LiBi₃O₈ (P2₁/c) / r2SCAN / volume 13.1 Å³/atom
Ba₂CaAs₂ (P2₁/c) / HSE06 / theoretical band gap 2.09 eV